{"formula": "Sc3Ru3Ge2Si", "sg": "P-62m", "xc": "r²SCAN", "reflectance (λ = 450 nm) [%]": 48, "reflectance (λ = 550 nm) [%]": 49, "reflectance (λ = 633 nm) [%]": 57, "reflectance (λ = 650 nm) [%]": 58}